DFT results

Ca/a-HfO₂ gate stack by r2SCAN (remark: a learned potential made the glass; this method failed a lab check: effective work function on HfO₂) => effective work function 3.22 eV
P63/mmc Pm(0001) on Fm-3m Cu(111), fit 2 by r²SCAN+rVV10 => interface separation energy 2.90 J m-2, d_min (film–substrate) 2.72 Å, Φ(film) − Φ(substrate) -1.54 eV